r²SCAN with HSE06 band edges predicts that a Mg dopant on an Al site in aluminum sulfide in I41/amd (site 8e at 0 0.25 0.2, in the growth that favours it most) (remark: further charges may be stable) has a formation energy (charge 0, Fermi level at VBM) of 0.90 eV and a formation energy (charge -1, Fermi level at VBM) of 1.45 eV.